First-principles data

compound & space group & theory & bulk modulus [GPa] \\
\hline
cubic CuRhIrSi & F-43m & HSE06 & 270 \\
tetragonal ZrHgAg$_{2}$Te$_{4}$ & I-42m & PET-OMat-S (machine-learned potential) & 37 \\
tetragonal SnRuBa$_{2}$O$_{6}$ & P4/mmm & PBEsol & 160 \\
MgYPt2 & P4/mmm & PBEsol & 126 \\
hexagonal InCr$_{2}$B & P6$_{3}$/mmc & PET-OMat-S (machine-learned potential) & 122 \\
CoPt2Ni & P2/m & EAM (force field) & 222 \\
Zn4Hg2Se4TeS & Cm & PET-MAD-S 1.6 (machine-learned potential) & 53 \\
cubic FeBa$_{2}$H$_{6}$ & Fm-3m & PBEsol & 47 \\
HgGa2Se2 & R-3m & r²SCAN & 20 \\
tetragonal PtMoW$_{2}$ & P4/mmm & PBEsol & 310 \\
trigonal Mo$_{2}$TaSi$_{2}$C$_{5}$ & P3m1 & PBEsol & 223 \\
HfZn3Ga3 & R-3m & PBEsol & 89 \\
MgLaNi2Sb2 & P-3m1 & PBEsol & 96 \\
monoclinic InAlSi$_{2}$S$_{6}$ & Cm & HSE06+D3(BJ) & 39 \\
RbBaSb & P63/mmc & MACE-MPA-0 (machine-learned potential) & 25 \\
cubic La$_{2}$BaO$_{4}$ & Fd-3m & MACE-MPA-0+D3(BJ) (machine-learned potential) & 90 \\
rhombohedral InBiS$_{3}$ & R-3 & MACE-MPA-0 (machine-learned potential) & 63 \\
cubic BiSrK & F-43m & vdW-DF2 & 18 \\
tetragonal SnCu$_{2}$BeTe$_{4}$ & I-4 & PBEsol & 56 \\
rhombohedral SrBa$_{2}$H$_{3}$O$_{3}$Br$_{3}$ & R3 & PBEsol & 34 \\
Co3PdNi8 & C2/m & PET-OMat-S (machine-learned potential) & 189 \\
orthorhombic Cd$_{5}$S$_{3}$SeTe & Imm2 & PBEsol & 55 \\
tetragonal La$_{2}$AsS & P4/mmm & SevenNet-0 (machine-learned potential) & 74 \\
monoclinic VAs$_{4}$ & C2/c & PBEsol & 96 \\